First-principles data

Crystal	Symmetry	Theory	Result
CsMgAs	P4/nmm	r2SCAN meta-GGA	volume 31.1 Å³ per atom
Ti3Mg2N2	P6_3/mmc	r2SCAN meta-GGA	formation energy -1.07 eV per atom